With r2SCAN+rVV10, we obtain for Na2CaSbH (P4/mmm, no. 123) a formation energy of -0.71 eV per atom. With GGA-PBE, we obtain for HfTa2Rh4Al (P4/mmm, no. 123) a formation energy of -0.74 eV per atom. With r²SCAN, we obtain for PdCrO2 delafossite a formation energy of -1.69 eV per atom. With GGA-PBE, we obtain for K2HgSnTe4 (I-42m) a formation energy of -0.57 eV per atom. With r²SCAN, we obtain for ordered CaGa1.5Al0.5 (P3m1, no. 156) a formation energy of -0.54 eV per atom. With r²SCAN, we obtain for CrIr3B (P63/mmc, no. 194) a formation energy of -0.01 eV per atom. With r2SCAN+rVV10, we obtain for Rb2Pt3Se4 (R-3m) a formation energy of -0.75 eV per atom. With r2SCAN+rVV10, we obtain for BaGa2SnS6 (P1, no. 1) a formation energy of -1.12 eV per atom. Calculations on La3Os2Cu2Br2 (P3m1, no. 156) with GGA-PBE yield a formation energy of -0.69 eV per atom. With r2SCAN+U, we obtain for Sr2FeO4 (C2/m) a formation energy of -2.31 eV per atom. With r2SCAN+rVV10, we obtain for heterosite iron phosphate a formation energy of -2.14 eV per atom. As measured, it has a formation enthalpy of -299.6 kcal/mol (heterosite). Calculations on PrSiB3 (Pmmm, no. 47) (nonmagnetic calculation) with GGA-PBE yield a formation energy of -0.48 eV per atom. With r²SCAN, we obtain for TlVCl3 (P63/mmc, no. 194) a formation energy of -1.53 eV per atom. With GGA-PBE, we obtain for CaRhTe (P63/mmc, no. 194) a formation energy of -0.82 eV per atom. With r2SCAN+rVV10, we obtain for CsPaSe3 (P63/mmc, no. 194) a formation energy of -1.58 eV per atom. With GGA-PBEsol, we obtain for Na2FeRhO6 (R3, no. 146) a formation energy of -1.20 eV per atom.